Calculated properties

PdPt₂Co₃O₆ (C2/m, #12)
functional: DFT-LDA
ΔHf: -1.19 eV per atom